* HfN5Ti2Zr2 (space group I4/mmm): PET-MAD-S 1.6 (machine-learned potential) G_Hill 137.0 GPa, VRH Young's modulus 341.5 GPa, elastic constant C11 405.6 GPa, elastic constant C12 191.8 GPa, elastic constant C13 92.07 GPa, elastic constant C33 459.8 GPa
* Hg2KO4Rb3 (space group Amm2): MACE-MPA-0 (machine-learned potential) G_Hill 13.35 GPa, VRH Young's modulus 34.68 GPa, highest phonon frequency at q = 0 for the cell used in the calculation 615.8 cm⁻¹, E_mix (ref. K2HgO2 and Rb2HgO2, both I4/mmm) 4.917 meV atom⁻¹, Poisson's ratio (Voigt–Reuss–Hill average) 0.299, longitudinal wave velocity of the polycrystalline aggregate 3.035 km s⁻¹
* Au4Lu3ScSn4 (space group P-43m): PET-OMAD-S (machine-learned potential) G_Hill 40.20 GPa, VRH Young's modulus 105.0 GPa, highest phonon frequency at q = 0 for the cell used in the calculation 206.7 cm⁻¹, E_mix (ref. ScAuSn and LuAuSn, both F-43m) 5.024 meV atom⁻¹, Poisson's ratio (Voigt–Reuss–Hill average) 0.306, longitudinal wave velocity of the polycrystalline aggregate 3.629 km s⁻¹
* Fe3Mn3P2Sb (space group P-6): MACE-MPA-0 (machine-learned potential) G_Hill 50.34 GPa, VRH Young's modulus 133.2 GPa, highest phonon frequency at q = 0 for the cell used in the calculation 374.0 cm⁻¹, Poisson's ratio (Voigt–Reuss–Hill average) 0.324, longitudinal wave velocity of the polycrystalline aggregate 5.024 km s⁻¹, transverse sound velocity vt of the polycrystalline aggregate 2.566 km s⁻¹
* ordered Sn0.875Ge0.125 (space group P-43m): PET-OMAD-S (machine-learned potential) G_Hill 18.47 GPa, VRH Young's modulus 48.07 GPa, mixing enthalpy (reference states: Ge and Sn, both in space group Fd-3m) 20.47 meV atom⁻¹, Poisson's ratio (Voigt–Reuss–Hill average) 0.301, hardness (Vickers, empirical estimate) 2.789 GPa, longitudinal wave velocity of the polycrystalline aggregate 3.390 km s⁻¹
* GeO7SiY2 (space group Cm): MACE-MPA-0+D3(BJ) (machine-learned potential) G_Hill 49.51 GPa, VRH Young's modulus 131.6 GPa, highest phonon frequency at q = 0 for the cell used in the calculation 968.6 cm⁻¹, Poisson's ratio (Voigt–Reuss–Hill average) 0.329, longitudinal wave velocity of the polycrystalline aggregate 6.725 km s⁻¹, transverse sound velocity vt of the polycrystalline aggregate 3.396 km s⁻¹
* Cl2CsITi (space group P4/mmm): SevenNet-l3i5 (machine-learned potential) G_Hill 14.07 GPa, VRH Young's modulus 35.66 GPa, highest phonon frequency at q = 0 for the cell used in the calculation 180.5 cm⁻¹
* ordered HgS0.5Se0.5 (space group P3m1): PET-OMat-S (machine-learned potential) G_Hill 14.71 GPa, VRH Young's modulus 39.77 GPa, elastic constant C11 64.26 GPa, elastic constant C12 37.24 GPa, elastic constant C13 30.48 GPa, elastic constant C33 77.15 GPa